Calculated properties

At the r²SCAN level, Li5NI2 (Immm) (remark: doubtful) shows a reciprocal of the direction-averaged inverse hole effective mass of 3.401 mₑ. At the GGA-PBEsol level, trigonal TlSrO$_{6}$I (P312) (remark: doubtful) shows a reciprocal of the direction-averaged inverse hole effective mass of 5.285 mₑ. At the GGA-PBEsol level, orthorhombic Nb$_{2}$S$_{5}$ (Fdd2) (remark: doubtful) shows a reciprocal of the direction-averaged inverse hole effective mass of 1.054 mₑ. According to rVV10, W5S6Se4 (Cm) has a reciprocal of the direction-averaged inverse hole effective mass of 0.767 mₑ. At the MVS level, trigonal Ta$_{2}$K$_{3}$SbO$_{9}$ (P$\bar{3}$m1) (remark: doubtful) shows a reciprocal of the direction-averaged inverse hole effective mass of 1.351 mₑ. At the OFR2 level, tetragonal GaCd$_{2}$AgSe$_{4}$ (I$\bar{4}$2m) shows a reciprocal of the direction-averaged inverse hole effective mass of 0.213 mₑ. According to EV93, cubic CoTaSi (F$\bar{4}$3m) (remark: doubtful) has a reciprocal of the direction-averaged inverse hole effective mass of 1.223 mₑ. According to r²SCAN, VRhGe (F-43m) (remark: doubtful) has a reciprocal of the direction-averaged inverse hole effective mass of 0.515 mₑ. According to TM, tetragonal CdKP (P4/nmm) (remark: doubtful) has a reciprocal of the direction-averaged inverse hole effective mass of 0.545 mₑ. According to HSEsol+SOC, monoclinic CaN$_{6}$ (P2$_{1}$/m) has a reciprocal of the direction-averaged inverse hole effective mass of 2.611 mₑ and a highest Γ-point phonon frequency of the simulation cell of 2343 1/cm. According to HSE, CaPbCdO2I2 (Cm) (remark: doubtful) has a reciprocal of the direction-averaged inverse hole effective mass of 1.454 mₑ. At the optB88-vdW level, monoclinic Zr$_{2}$TiHfS$_{6}$Se$_{2}$ (Cm) shows a reciprocal of the direction-averaged inverse hole effective mass of 0.285 mₑ. According to GGA-PBEsol, orthorhombic Ga$_{3}$BP$_{3}$Sb (Amm2) has a reciprocal of the direction-averaged inverse hole effective mass of 0.206 mₑ, a Hill-averaged shear modulus G$_{H}$ of 56.54 GPa, a VRH Young's modulus of 139.3 GPa, a Poisson's ratio (Voigt–Reuss–Hill average) of 0.232 and a hardness (Vickers, empirical estimate) of 8.538 GPa. According to DFT-LDA, rhombohedral Zn$_{4}$MgS$_{4}$Te (R3m) (remark: doubtful: the gap is so narrow that the bands may be inverted) has a reciprocal of the direction-averaged inverse hole effective mass of 0.263 mₑ. At the GGA-PBEsol level, orthorhombic Zr$_{2}$SnBaO$_{6}$ (Imm2) shows a reciprocal of the direction-averaged inverse hole effective mass of 1.008 mₑ. According to r²SCAN, NaZnP (P-6m2) has a reciprocal of the direction-averaged inverse hole effective mass of 0.275 mₑ.